Simulation summary

copper dialuminide (I4/mcm), freestanding (110) thin film (t = 0.99 nm), 9-layer slab, Al-terminated on both sides, outermost Al–Al interlayer spacing 1.35 Å before relaxation; RPBE on rescaled r2SCAN geometries (remark: this method missed its lab check on elements' work functions); work function 4.33 eV